HSE12 gives a Ta-for-In substitution in thortveitite-type In2Ge2O7 (No. 12) (Ta doping level: 25%) a computed largest eigenvalue gap in the neighborhood of the Fermi level of 3.296 eV and a computed energy gap between occupied and unoccupied states of 1.212 eV. Experimentally, undoped In2Ge2O7 (C2/m) has a band gap of 4.43 eV.
PET-OMat-S (machine-learned potential) predicts that the (010) surface of WP2 (C2/m) (6.3 Å film) has a surface energy of 1.68 J m⁻².
r2SCAN+SOC gives a Pt-for-Au substitution (site 1 of 3) in orthorhombic Au4 In3 Mg1 Sr2 (No. 21) (substitution level 1/12) a density of states N(E) averaged over approximately E_F ± 0.4 eV of 0.464 states/eV per atom.
DFT (PBEsol) predicts that Lu substituting for Sc in ScRhCu4 (F-43m) (1 in 4) has a density of states N(E) averaged over approximately E_F ± 0.4 eV of 0.611 states/eV per atom.
HSE06 hybrid DFT predicts that the trigonal I1 K1 O6 Pt1(11-20) surface (No. 149) (7.8 Å thick film) has a surface energy of 1.23 J m⁻².
HISS gives the tetragonal Hf5 Ru4 V1(1 1 0) surface (No. 123) (9.1 Å thick film) (remark: doubtful: it includes the strain energy of another functional's geometry) a surface energy of 2.16 J m⁻².
r2SCAN+D3(BJ) gives a neutral vanadium vacancy in cubic F3 V1 (No. 221) (F-rich environment, 32 atoms per supercell) a defect formation energy of -7.21 eV.
DFT (PBEsol) predicts that the monoclinic N2 S2 Se1 Y4(0 1 0) surface (No. 12) (5.7 Å thick film) has a surface energy of 1.32 J m⁻².
DFT-LDA gives tetragonal Cu1 S2 Zn1 (No. 115) a computed band gap E_g of 0.00 eV.
r2SCAN meta-GGA gives Ir3Rh2Cu2 (Imm2) an Ir–neighbour distance averaged over the 12 closest atoms of 2.666 Å.
optPBE-vdW gives the monoclinic Ag1 S1 Se1 Y1(0 0 1) surface (No. 4) (13.0 Å thick film) an E_vac − E_VBM of 6.26 eV.
r2SCAN meta-GGA gives a neutral I antisite on the Tl site in rhombohedral I1 O3 Tl1 (No. 160) (45-site supercell) a mean outward relaxation of the nearest neighbours around the defect of 0.101 Å and a max. displacement of host atoms of 0.439 Å.